Simulation summary

Q: What does r2SCAN + T-matrix and Boltzmann transport give for a Br atom occupying an O lattice site in zinc monoxide (charge +1, no free-carrier scattering, 1e20 defects/cm³) (remark: this method missed its lab check on dopants that give free carriers)?
A: The mean phonon-defect scattering rate from the mass change alone (1.5 THz) is 1.0 ns⁻¹, the mean phonon-defect scattering rate from the mass change alone (2 THz) is 4.2 ns⁻¹, the mean phonon-defect scattering rate from the mass change alone (3 THz) is 16 ns⁻¹ and the mean phonon-defect scattering rate from the mass change alone (4 THz) is 9.8 ns⁻¹.

Task: estimate the PBEsol (partly with r2SCAN force constants) + T-matrix and Boltzmann transport result for a Si atom occupying a Ga lattice site in IGZO (space group R3m) (ordered model, charge +1, no free-carrier scattering, 1e20 defects/cm³) (remark: the same calculation in r2SCAN missed its lab check on dopants that give free carriers; the real, disordered material conducts heat much less well).
Answer: mean phonon-defect scattering rate from the mass change alone (1.5 THz) 0.19 ns⁻¹